Calculated properties

| compound | symmetry | system | theory | result |
|---|---|---|---|---|
| C1 Hf1 N2 Ti2 | P3m1 | - | DFT-r2SCAN | DOS near EF (about ±0.4 eV) 0.329 states/eV per atom |
| ZrMoSi4 | P2 | - | DFT (LDA) | DOS near EF (about ±0.4 eV) 0.292 states/eV per atom |
| ordered Sn0.5Ge0.25Si0.25Se2 | Pmmm | - | DFT-PBE | DOS near EF (about ±0.4 eV) 0.464 states/eV per atom |
| Hf2 N7 Ti5 | Immm | -2.4% biaxial strain parallel to (001) | DFT-PBEsol | DOS near EF (about ±0.4 eV) 0.370 states/eV per atom; ΔE vs. the undeformed cell 22.35 meV/atom; average in-plane stress (σxx + σyy)/2 (tensile > 0) -15.24 GPa |